First-principles data

- Ga$_7$Ti$_3$ in #12: MACE-MPA-0 (machine-learned potential) (remark: without LO-TO splitting) highest zone-center phonon 241 cm⁻¹
- Zn$_2$Cu$_2$Pd in #166: PET-OMat-S (machine-learned potential) (remark: without LO-TO splitting) highest zone-center phonon 207 cm⁻¹
- AlScLi$_2$O$_4$ in #166: SevenNet-l3i5 (machine-learned potential) (remark: without LO-TO splitting) highest zone-center phonon 956 cm⁻¹
- ordered Ta$_{0.5}$Nb$_{0.5}$W in #225: vdW-DF2 (remark: without LO-TO splitting) highest zone-center phonon 212 cm⁻¹
- CuPd$_2$Pt$_3$ in #164: EAM (force field) (remark: without LO-TO splitting) highest zone-center phonon 231 cm⁻¹
- C$_6$H$_{12}$P$_2$O$_8$ in #2: rVV10 (remark: without LO-TO splitting) highest zone-center phonon 3356 cm⁻¹
- Ir$_4$RuCr$_4$ in #44: MACE-MPA-0 (machine-learned potential) (remark: without LO-TO splitting) highest zone-center phonon 204 cm⁻¹
- Co$_3$NiRu$_3$ in #160: PET-OMat-S (machine-learned potential) (remark: without LO-TO splitting) highest zone-center phonon 251 cm⁻¹
- ZrSc$_2$Sr$_3$O$_9$ in #164: SevenNet-0 (machine-learned potential) (remark: without LO-TO splitting) highest zone-center phonon 722 cm⁻¹
- TlCdCrI6 in P312: SevenNet-0 (machine-learned potential) (remark: without LO-TO splitting) highest zone-center phonon 163 cm⁻¹
- CFN in #44: rVV10 (remark: without LO-TO splitting) highest zone-center phonon 2271 cm⁻¹
- PtNb$_2$ in #129: SevenNet-l3i5 (machine-learned potential) (remark: without LO-TO splitting) highest zone-center phonon 193 cm⁻¹